{"formula": "In2ZrF6", "sg": "P-3m1", "case": "-3.6% biaxial strain in the (0001) plane", "xc": "LDA", "strain energy Es [meV atom⁻¹]": 7.223, "⟨σ∥⟩ (tension positive) [GPa]": -1.817}